formula, system, theory, remark, "transition-state level on the energy profile, with the gas-phase reactant as zero [eV]"
the reaction CH3CH2OH* → CH3CHOH* + H* on Ru(0001) precovered with 11.8 F per nm², 1.02 nm² cell, RPBE//rev-vdW-DF2, any barrier to entering the layer is left out, 1.74
AlCl₃(a) → AlCl₂(a) + Cl(a) on Al-terminated Al₃Ti(110) predosed to a coverage of 8.6 Br atoms/nm², 1.4 nm² cell, r²SCAN+rVV10//rev-vdW-DF2, "the same calculation in rev-vdW-DF2 missed its lab check on clean surfaces' barriers; the layer has a lower arrangement that the search missed; the surface itself rearranges; the layer rearranges into a higher form than its reference, and a lower one may exist; may include a further rebuilding of the surface; only an estimate, as no saddle converged", 0.47
the reaction Ir(C2H4)2(Cp)* → Ir(cyclo[CCHCHCHCH])(C2H4)2* + H* on Ir(111) precovered with 1.2 (Cp) per nm², 1.61 nm² cell, RPBE//rev-vdW-DF2, any barrier to entering the layer is left out, 1.02
H₂O(ads) → OH(ads) + H(ads) on Mo(321) at a C₆H₆ precoverage of 1.2 nm⁻², 1.67 nm² cell, r²SCAN+rVV10//rev-vdW-DF2, the same calculation in rev-vdW-DF2 missed its lab check on clean surfaces' barriers; any barrier to entering the layer is left out, -0.55